DFT results

* a Si vacancy with added 3 H near the interface of SiO2 on the polar faces of 4H-SiC, 0.7 Å into the 4H-SiC from interface 1, the Si face, (0001), of 4H-SiC against SiO2: HSE06 (remark: one site in one model; the defect moves or rebonds away from this site; includes a wider rearrangement of the stack; not checked against measurements) binding energy (positive if bound) relative to 3 separate atoms of interstitial H 7.0 Å into the 4H-SiC (Fermi level at the VBM of 4H-SiC) 2.99 eV, binding energy (positive if bound) relative to 3 separate atoms of interstitial H 7.0 Å into the 4H-SiC (Fermi level at mid-gap of 4H-SiC) 10.44 eV